| crystal | symmetry | case | theory | result |
|---|---|---|---|---|
| HfPd2Ag | P4/mmm | - | rev-vdW-DF2 | density of states within about 0.4 eV of the Fermi energy 0.362 states/eV per atom |
| Y5Bi4Te | I4/m | neutral yttrium-on-bismuth antisite defect (Y_Bi), 30-atom supercell | DFT-PBEsol | density of states within about 0.4 eV of the Fermi energy 0.488 states/eV per atom |
| TiNbCo5Al | P4/mmm | neutral aluminum-on-cobalt antisite defect (Al_Co) (next to 8 Co and 4 Nb), 32-atom supercell | DFT-PBEsol | density of states within about 0.4 eV of the Fermi energy 0.518 states/eV per atom; total magnetic moment per cell 0.000 μB; max. atomic spin moment m_s 0.000 μB |
| Ta5RhPt4 | P4/mmm | neutral platinum-on-rhodium antisite defect (Pt_Rh), 40-atom supercell | DFT-r2SCAN | density of states within about 0.4 eV of the Fermi energy 0.581 states/eV per atom |